Computed values

Within HSE06, Vac_Se× in FeSeO3F (P21/c, no. 14) (48 atoms/cell) (remark: not the ground state) is found to have a theoretical gap between filled and empty levels of 0.852 eV, a net spin moment of the cell of 38 μB and a largest spin moment on one atom of 4.203 μB.
The (100) surface of Ag8Sb (I4/mmm) (4.3 Å film) was studied in PBEsol, where its surface energy equals 1.1 J/m².